Calculated properties

| compound | space group | system | method | remark | result |
|---|---|---|---|---|---|
| α-AlF3(01-12) at its sixfold site | - | reaction Al(py)2* + 3 F* → Al vacancy + AlF3(py)2(g) (py = pyridine) at a top Al atom (originally bonded to 6 F), 1.92 nm² cell | r2SCAN+rVV10 | not checked against measurements; a state may be metastable | desorption energy of the etching product 5.13 eV |
| aqueous cleavage of the Si-C bond of Si(OH)2-CH2 in the ring Si(OH)2CH2(SiH2CH2)2 (a cluster model of SiC or SiCO) by HF2⁻ | - | 3 extra explicit H2O, [etchant] = 1 M, associative pathway | ωB97M-V/C-PCM//B3LYP-D4 | this method missed its lab check; the change with temperature is unreliable | log10 k (Eyring, per bond, k in s⁻¹, 80 °C, 1 M etchant) -11.0 |
| amorphous In-Ga oxide (In:Ga = 3:1) | - | In atom (bonded to 5 O; 3.76 Å from the defect) at interstitial H (charge -1; as H on metal; nearest metals In at 1.7 Å, In at 2.0 Å, In at 3.0 Å, In at 3.3 Å and In at 3.4 Å) | r2SCAN meta-GGA | not checked against measurements; a learned potential made the glass; usually not the lowest form at this charge; without the cell's charged background, about 0.2 eV higher per unit of positive charge; with the core hole its sign may differ | ΔEB(In 1s, initial state) with respect to the pristine-film In average -0.31 eV; In 1s BE shift (initial state only, same atom, defective minus pristine) 0.03 eV |
| amorphous Ga-Zn oxide (Ga:Zn = 1:1) | - | O atom (of a hydroxyl; neighbours Ga at 1.90 Å (which has 4 O), Zn at 2.14 Å (4 O), Zn at 2.33 Å (4 O); H at 0.989 Å; 0.99 Å from the defect) at interstitial H (charge +1; as a hydroxyl; nearest metals Ga at 2.4 Å, Ga at 2.6 Å, Zn at 2.6 Å, Zn at 2.6 Å and Zn at 2.6 Å) | r2SCAN with a full core hole | such values missed their lab check; a learned potential made the glass; includes a lasting rearrangement of the glass | defect-induced shift of the same atom's O K-edge onset 1.93 eV; ΔE_centroid (O K-edge XAS, relative to the same atom without the defect) 1.09 eV |
| Aurivillius-phase Ta2Bi2SrO9 | Cmc2_1, No. 36 | Bi-site Si (SiBi), dopant-favourable growth limit, (Δμ_Si, Δμ_Bi) = (-4.79, 0) eV with respect to the elements | r2SCAN with HSE06 band edges | not checked against measurements | charge-state +1 formation energy (EF at the VB maximum) -0.57 eV; formation energy with the Fermi level at midgap 1.31 eV |
| AlFe | Pm-3m, No. 221 | under (112)[-1-11] shear, all other stress components relaxed | r2SCAN meta-GGA | a lower, probably false magnetic state was set aside; run without spin, though a magnetic state lies lower at the highest stress | true shear stress at a shear strain of 1.4% 1.27 GPa; true shear stress at a shear strain of 3.5% 3.10 GPa; true shear stress at a shear strain of 7% 5.95 GPa |
| clean (11-20) surface of 4H-SiC | - | etch step CCl4(g) → CCl3 (on 1 Si) + Cl (on 1 Si), where the CCl3 is held only through its Cl, with no bond from its C to the surface (CCl4 breaking its C-Cl bond), cell area 1.07 nm² | r2SCAN+rVV10 | - | Bader charge of the reacting Si atom at the transition state 2.90 e; Bader charge of the reacting Cl atom at the transition state -0.51 e |
| β-Ga2O3 | - | O-site Se (SeO), 4-coordinate O site, mean O–Ga bond length 2.01 Å, spin-only moments 0 μB (charge +4) and 1 μB (charge +3), charge +3 in a higher-lying local minimum | HSE06 + one-dimensional multiphonon theory | it has rearranged away from the named sites; one charge is never the lowest (negative U); an unsure charge correction; from an extrapolated curve; other routes probably dominate; such values missed their lab check badly, and real capture can be far faster | electron capture cross-section σn at 300 K via direct multiphonon emission, defect charge q = +4 before capture 1.8e-16 cm²; electron capture cross-section σn at 150 K via direct multiphonon emission, defect charge q = +4 before capture 4e-16 cm²; electron capture cross-section σn at 450 K via direct multiphonon emission, defect charge q = +4 before capture 1e-16 cm²; Cn (300 K, direct multiphonon capture, defect charge q = +4 before capture) 3.9e-09 cm³/s; apparent activation energy for thermally activated electron capture, from σn(T) near 300 K, capture at charge +4 -0.03 eV |
| amorphous In-Ga-O with In:Ga = 1:1 | - | O atom (bonded to 3 In and 1 Ga at 1.89 to 2.59 Å), sample 5, generated by quenching, no defect introduced | LAK on r2SCAN geometries | such values missed their lab check; a learned potential made the glass | nuclear quadrupole coupling constant C_Q of ¹⁷O -3.19 MHz |
| amorphous In-Zn-O with In:Zn = 1:2 | - | O atom (bonded to 1 In and 3 Zn; 3.18 Å from the defect) at an O vacancy (charge +2; the missing O was bonded to 2 In and 1 Zn; nearest metals In at 2.1 Å, Zn at 2.2 Å, In at 2.3 Å, Zn at 2.6 Å and Zn at 3.2 Å) | r2SCAN meta-GGA | such values missed their lab check; a learned potential made the glass | nuclear quadrupole coupling constant C_Q of ¹⁷O 2.19 MHz; asymmetry parameter η of the electric field gradient tensor 0.30 |
| Si(100)-(2×1), with one F on each dimer atom | - | etch step F(g) → F (on its neighbour Si), with the surface's Si-Si parted (the first reaction of F• near the C-Si back bond of (*Si)2CF2; once the site has reacted with 1 F2; C in place of the reacting Si atom), 1.18 nm² cell | rev-vdW-DF2//r2SCAN+rVV10 | r2SCAN+rVV10 missed its lab check on barriers; a barrierless path may exist; a lower path may exist; another bond may react more easily; its electronic state is in doubt; semilocal DFT tends to lower or remove radicals' barriers; the etchant has already bound at the start; the path was followed in a higher electronic state; the saddle covers only part of the step; the saddle may be that of another motion | Eb,rev 0.36 eV |
| SiMe3(NHSiMe3) adsorbed on bare rutile TiO2(110) | - | coverage 0.87 per nm², intact | rev-vdW-DF2//r2SCAN+rVV10 | not checked against measurements; depends on the slab's thickness | E_ads (negative for stable adsorption) -1.09 eV |
| gas-phase ligand exchange MoCp2Cl2 + AlCl3 → MoCpCl3 + AlCpCl2 | - | - | PBE0-D3(BJ)//ωB97X-D3(BJ) | not checked against measurements; spin-contaminated | TS enthalpy at 298 K relative to separated reactants (singlet pathway, step 2 of 2) 63.4 kJ/mol |
| reaction of adsorbed NiCl with adsorbed H to give adsorbed Ni and adsorbed HCl on the Al-terminated (10-11) surface of Ni2Al3 | - | - | harmonic transition-state theory on optB88-vdW//rev-vdW-DF2 | the same calculation in rev-vdW-DF2 missed its lab check on barriers; the path's real top is probably higher; only an estimate, as no saddle converged | common logarithm of the rate constant of the forward reaction in s⁻¹ per site, at 200 °C and unit coverages -11.9; common logarithm of the rate constant of the forward reaction in s⁻¹ per site, at 300 °C and unit coverages -7.3; common logarithm of the rate constant of the forward reaction in s⁻¹ per site, at 400 °C and unit coverages -4.1; 300 °C reverse rate constant per site at unit coverages, log10(k/s⁻¹) 12.7 |
| dissociation of adsorbed SiCl3OH into adsorbed SiCl3 and OH on the (110) surface of tetragonal MoSi2, Mo/Si-terminated | - | - | RPBE//rev-vdW-DF2 | not checked against measurements | reaction energy with each species adsorbed separately 0.16 eV |
| wurtzite AlN | - | Al vacancy defect paired with Al-site Ca (VAl–CaAl), M_tot = 2 μ_B at q = +2, M_tot = 1 μ_B at q = +1 | HSE06 hybrid DFT | the same atoms are lower as another defect; such values missed their lab check | energy released on relaxing charge state +2 from the equilibrium geometry of charge state +1 to its own 0.78 eV; Huang–Rhys factor on the q = +2 potential energy surface, starting from the q = +1 structure 13; effective harmonic phonon energy of the q = +2 potential energy curve in the +2/+1 configuration coordinate diagram 51 meV; energy released on relaxing charge state +1 from the equilibrium geometry of charge state +2 to its own 0.69 eV; Huang–Rhys factor on the q = +1 potential energy surface, starting from the q = +2 structure 12; effective harmonic phonon energy of the q = +1 potential energy curve in the +2/+1 configuration coordinate diagram 50 meV |
| amorphous HfO2 bearing 6.7 OH groups per square nanometer | - | F atom (in CHF2; bonded to C) of reacted CF2 (turned into CHF2 (with H from the slab, on Hf and O)), adsorption density 0.84 nm⁻² | r2SCAN on r2SCAN+rVV10 geometries | one small patch, and a learned potential made the glass; other products may be lower | ground-state QTAIM charge of F -0.68 e; atoms-in-molecules (AIM) charge on F with the core vacancy present and its charge counted 0.06 e; ΔN_Bader of the adsorbate (core-hole state minus ground state, overestimates charge transfer) 0.23 |
| Rh(CO) adsorbed on (110)-oriented, Al/Rh-terminated RhAl after predeposition of 11.9 Al atoms per nm² | - | A = 1.01 nm² | RPBE//rev-vdW-DF2 | the same calculation in rev-vdW-DF2 missed its lab check on clean surfaces | formation energy referenced to solid Rh and gas-phase CH4, H2O and H2 -0.23 eV; change in adsorption energy relative to the clean surface (positive = weaker binding) -2.03 eV |
| Ge (Fd-3m) with V on 1.56% of the Ge sites (6.8×10²⁰ cm⁻³) | - | periodic array of neutral dopants, at the undoped r2SCAN lattice, no spin-orbit coupling, conduction band edge taken at L | HSE06 on r2SCAN geometries | not checked against measurements | rigid-band EV − EF of the undoped host at the same hole density 0.322 eV; g(EF) of the undoped host in the rigid-band model at equal hole concentration 3.4e+21 per eV per cm³ |
| HfSiO4 | I4_1/amd, No. 141 | Hf-site Ti paired with Si-site Al (TiHf–AlSi), charge -1, Cs symmetry, local vibrational mode: the 2nd highest of 2, in a phonon gap | RPBE at r2SCAN's lattice | its lab check passed, but had no case like this | harmonic vibrational frequency 782 cm^-1 |
| theta-Al2O3 | - | H interstitial paired with Al-site Hf (H_i–Hf_Al), charge +1, spin 1/2, on the Al site with 6 O at a mean 1.93 Å, about Cs symmetry, nucleus: H with 1 O at 1.09 Å and 1 Hf at 2.48 Å, part of the defect and with the most spin | PBEsol on HSE06 geometries | this charge is never the stable one | ¹H isotropic hyperfine coupling constant 140 MHz; ¹H dipolar hyperfine coupling T (A∥ = a_iso + 2T) 23.1 MHz; Voronoi spin population of the atom 0.324 electrons |
| O diffusion along the coincidence interface of Cu(111) with N-terminated wurtzite AlN(000-1) | - | matched at 13:9 surface cells, rotated by 13.9°, AlN strained by -2.2% and -2.2% | RPBE | the same calculation in r2SCAN missed its lab check; an idealized interface; some host atoms leave their sites in the lowest form; the cell's two interfaces act on each other across the thin layer | interstitial O migration energy along [-101] 0.36 eV; interstitial O migration energy along [1-21] 0.36 eV |
| amorphous indium gallium zinc oxide with an atomic ratio of In:Ga:Zn = 2:3:1 | - | O atom (neighbours Ga at 1.86 Å (which has 4 O), In at 2.13 Å (5 O), In at 2.14 Å (6 O); 3.25 Å from the defect) at an O vacancy (charge +2; the missing O was bonded to 2 In and 1 Ga; nearest metals In at 2.1 Å, In at 2.4 Å, Ga at 2.8 Å, Ga at 3.1 Å and Zn at 3.3 Å), broadened by 1 eV, energy scale aligned to the experimental peak of ZnO | r2SCAN with half a core hole | not checked against measurements; a learned potential made the glass; includes a lasting rearrangement of the glass | peak absorption cross section at the oxygen K edge (1st peak out of 4) 0.91 Mb; σ_peak (O K-edge, 2nd of 4 peaks) 0.92 Mb; O K-edge XANES peak cross-section (peak 3 of 4) 0.91 Mb; O K-edge XAS intensity at the top of peak 4 of 4 (as a cross section) 0.46 Mb |
| bare Ta(110) | - | ordered monolayer of the amine C10H6F17N (R-NH2 → RNH2*, R = 1H,1H,2H,2H-perfluorodecyl), 3.26 molecules per nm², 1 per cell | rev-vdW-DF2 | this kind of calculation missed its lab check; such changes were mostly too negative | work function shift ΔΦ on coating -1.25 eV |